Within GFN1-xTB (tight binding), SnSi7 (space group Amm2) (-2% biaxial strain in the (001) plane) is found to have a lowest optical phonon at the zone centre (negative if imaginary) of 40.95 cm⁻¹.

SnSi3 (space group P3m1) (-0.8% uniaxial strain along [11-20]) was studied in PET-OMAD-S (machine-learned potential), where its lowest optical phonon at the zone centre (negative if imaginary) equals 61.20 cm⁻¹.

In6PAs2Sb3 (space group P3m1) was studied in r2SCAN meta-GGA, where its lowest optical phonon at the zone centre (negative if imaginary) equals 25.04 cm⁻¹.

AlNbO4 (space group Cmmm) (+2% biaxial strain in the (001) plane, other dimensions held) was studied in DFT (PBE), where its lowest optical phonon at the zone centre (negative if imaginary) equals -105.1 cm⁻¹, its mean electronic relative permittivity equals 5.206 and its long-wavelength refractive index (mean over directions) equals 2.282.